Calculated properties

According to r2SCAN+rVV10, C16H13NO5S2Se (space group P21) has a formation energy per atom of -0.2 eV per atom. According to r2SCAN+rVV10, the rubidium indium thorium telluride Rb3InTh2Te6 (space group C2/m) has a formation energy per atom of -1.3 eV per atom. At the r2SCAN meta-GGA level, Rh6IrZn intermetallic (space group P4/mmm) shows a formation energy per atom of -0.1 eV per atom. At the r2SCAN meta-GGA level, Ba2SrSi6 (space group P6/mmm) shows a formation energy per atom of -0.4 eV per atom. At the r2SCAN meta-GGA level, the calcium plutonium nitride Ca5Pu3N8 (space group R-3m) shows a formation energy per atom of -1.4 eV per atom. According to r2SCAN meta-GGA, V3WCr2 intermetallic (space group P4/mmm) has a formation energy per atom of 0.0 eV per atom. At the r2SCAN meta-GGA level, BaSr2TiO5 (space group Immm) shows a formation energy per atom of -3.2 eV per atom. At the r2SCAN meta-GGA level, Ti13In3 (space group Amm2) shows a formation energy per atom of -0.1 eV per atom.